Computed values

| Crystal | Symmetry | System | Functional | Remark | Defect formation energy [eV] |
|---|---|---|---|---|---|
| TiSnS3Se | #156 | neutral point defect V_S (site 2 of 6), supercell size: 36 atoms, reference: pure elements | r2SCAN+rVV10 | doubtful: it includes the strain energy of another functional's geometry | 2.01 |
| In6Al2N5P3 | #8 | neutral point defect V_In (site 6 of 6), supercell size: 32 atoms, reference: pure elements | MACE-MPA-0 (machine-learned potential) | - | 3.01 |
| Hf2Zr2NbS10 | P3m1 | neutral S vacancy (site 1 of 10), 45-atom cell, from the pure elements | HSE06+D3(BJ) | doubtful: it includes the strain energy of another functional's geometry | 4.30 |
| In3Ga5P8 | Cm | neutral Ga interstitial, 48-atom cell, from the pure elements | GGA-PBEsol | - | 2.85 |
| La3Au8In3 | C2/m | neutral In-on-La antisite (18-fold site), 28-atom cell, from the pure elements | WC | doubtful: it includes the strain energy of another functional's geometry | 2.60 |
| ZrPdTe4 | #164 | neutral point defect V_Pd, supercell size: 24 atoms, reference: pure elements | PET-MAD-S 1.6 (machine-learned potential) | doubtful: it includes the strain energy of another functional's geometry | 2.05 |
| coldwellite (Pd3Ag2S) | - | neutral point defect Ag_Pd, supercell size: 24 atoms, reference: pure elements | MACE-MPA-0 (machine-learned potential) | - | 0.67 |
| Lu2O2Se | P63/mmc | neutral Lu interstitial, 30-atom cell, from the pure elements | SOGGA | doubtful: it includes the strain energy of another functional's geometry | 4.30 |
| Sc4In3AlN8 | #6 | neutral point defect Al_In (site 2 of 3), supercell size: 32 atoms, reference: pure elements | LDA | doubtful: it includes the strain energy of another functional's geometry | -2.21 |
| WRuGe2 | Fm-3m | neutral Ru vacancy, 32-atom cell, from the pure elements | GGA-PBEsol | - | 1.52 |
| Ga3Al3P4As2 | #8 | neutral point defect V_Al (next to 4 P), supercell size: 36 atoms, reference: pure elements | optB88-vdW | doubtful: it includes the strain energy of another functional's geometry | 4.78 |
| Lu3AlO6 | #148 | neutral point defect Lu_i, supercell size: 40 atoms, reference: pure elements | MACE-MPA-0 (machine-learned potential) | - | 3.15 |
| In2Sn3S7 | #11 | neutral point defect V_S (site 2 of 7), supercell size: 48 atoms, reference: pure elements | PET-OMat-S (machine-learned potential) | - | 1.12 |
| SnPt2S2Se4 | P3m1 | neutral S-on-Pt antisite (next to 6 Se), 36-atom cell, from the pure elements | HSE06+D3(BJ) | doubtful: it includes the strain energy of another functional's geometry | 2.64 |
| In8P5As3 | P3m1 | neutral In-on-P antisite (site 1 of 5), 48-atom cell, from the pure elements | r²SCAN | - | 2.59 |
| Sc4InAl2N7 | #8 | neutral point defect V_Sc (site 2 of 4), supercell size: 42 atoms, reference: pure elements | PET-OMat-S (machine-learned potential) | - | 8.49 |